Compound  System  Theory  Result
slab of Si₀.₅Ge₀.₅(100)-(2×1) with each dimer atom capped by a single H and HCl subsequently added at an areal density of 2.4 nm⁻²  recoil ejection of H from the surface, outward normal impulse on the hydrogen atom, bound to 1 surface germanium atom and recessed 1.84 Å from the highest atom, recoil energy 3.322 eV, one trajectory in a 1.22 nm² cell at 0 K  r2SCAN molecular dynamics  atomic-sphere magnetic moment of the H at t = 2.26 fs 0.00 Bohr magnetons; atomic-sphere magnetic moment of the H at t = 5.28 fs 0.00 Bohr magnetons; atomic-sphere magnetic moment of the H at t = 9.81 fs 0.33 Bohr magnetons; atomic-sphere magnetic moment of the H at t = 16.26 fs 0.36 Bohr magnetons; atomic-sphere magnetic moment of the H at t = 24.59 fs 0.38 Bohr magnetons
bare p(2×2) buckled-dimer (100) surface of germanium modified by adding 0.8 HF per square nanometer  recoil ejection of H from the surface, outward normal impulse on the hydrogen atom, bound to 1 surface germanium atom and recessed 0.14 Å from the highest atom, recoil energy 3.259 eV, one trajectory in a 1.28 nm² cell at 0 K  r2SCAN molecular dynamics  atomic-sphere magnetic moment of the H at t = 2.29 fs 0.00 Bohr magnetons; atomic-sphere magnetic moment of the H at t = 5.35 fs 0.00 Bohr magnetons; atomic-sphere magnetic moment of the H at t = 9.99 fs 0.33 Bohr magnetons; atomic-sphere magnetic moment of the H at t = 16.61 fs 0.36 Bohr magnetons